DFT results

formula	space group	method	net magnetization [μB/atom]
trigonal MgPdC	P-3	r2SCAN	0.00